Calculated properties

* Sr3Sc2O5Te in P4/mmm, No. 123: SevenNet-l3i5 (machine-learned potential) V/N 18 Å³ per atom
* MgY3O in Pm-3m, No. 221: DFT (PBEsol) longitudinal sound velocity v_l (polycrystalline) 5.490 km s⁻¹, transverse wave speed c_T in a polycrystalline solid 3.287 km s⁻¹, Debye temperature derived from elastic moduli 387.5 K
* LiNbIrGa in F-43m: hybrid DFT (HSE06) calculated bandgap 1.0 eV
* La2Y2PSbBi2 in P2/m, No. 10, (100) biaxial strain, ε_∥ = +2.4%, ε_⊥ = 0: DFT (r2SCAN) frequency of the lowest Γ-point optical mode (negative values denote imaginary frequencies) 52.90 cm^-1
* Hf3TaN4 in Pmm2, No. 25, uniaxial [100] strain of +1.5%: MACE-MPA-0 (machine-learned potential) strain energy 3.250 meV atom⁻¹, uniaxial stress σ (positive in tension) 6.044 GPa
* InPS4 in I-4, No. 82, uniaxial [001] strain of +1.5%: PBEsol on HSE06 bands + spin-orbit coupling spherically averaged electron mobility μ_n (300 K) 59.01 cm²/(V s), longitudinal electron mobility (parallel to stress, 300 K) 49.33 cm²/(V s), electron mobility μ_e at 300 K averaged over directions normal to the stress axis 63.84 cm²/(V s), directionally averaged hole mobility at 300 K 19.40 cm²/(V s), 300 K mobility of holes in the loading direction 22.69 cm²/(V s), 300 K mobility of holes averaged over directions perpendicular to the stress 17.76 cm²/(V s)
* corundum-type In2O3 in R-3c, -0.75% biaxial strain in the (11-20) plane: DD-RSH-CAM+SOC calculated E_g (direct) 3.844 eV; vs measured: unstrained In2O3 (cubic, Ia-3): band gap = 2.8 eV
* CoAu3 in P4/mmm: HSE12s (remark: not the ground state) V/N 17 Å³ per atom
* La2Al2O2Se3S in Pmc2_1, No. 26, cell parameters taken from La2Ga2O2Se3S: HISS calculated bandgap 2.9 eV
* InAl2PAs2 in Imm2, No. 44, under 1 GPa: GFN1-xTB (tight binding) V/N 23 Å³ per atom
* H2AlBr5 in P1, No. 1: PET-OMat-S+D3(BJ) (machine-learned potential) frequency of the lowest Γ-point optical mode (negative values denote imaginary frequencies) 30.54 cm^-1
* ZnZrBi in P4/nmm: optPBE-vdW V/N 23 Å³ per atom